Calculated properties

a mean-field microkinetic model on optB88-vdW//rev-vdW-DF2 (worse than guessing on published processes) gives thermal ALD of Rh on Rh(111) from Rh(CH2CHCHCH2)Cp, then CH3CH2I, then H2 (doses: 10 Pa for 2 s then 100 Pa for 10 s then 100 Pa for 10 s, with 5 s purges) (remark: this model missed its lab check; the precursor already loosens a ligand as it lands; the model has no sink for the precursor's carbon, so any that stays limits growth; self-limited growth) a net Rh growth per cycle (400 °C) of 1.7 atoms/nm².